Simulation summary

According to DFT-r2SCAN, Si substituting for N (site 4 of 4) in AlBN2 (R3m) (1 in 16) (remark: doubtful) has a net spin moment of the cell of 0.120 μB and a largest spin moment on one atom of 0.022 μB.
At the DFT-PBE level, a copper dopant on a magnesium site (4-fold site) in inverse spinel magnesium orthostannate (Imma) (sublattice concentration 1/8) shows a net spin moment of the cell of 0.999 μB and a largest spin moment on one atom of 0.605 μB.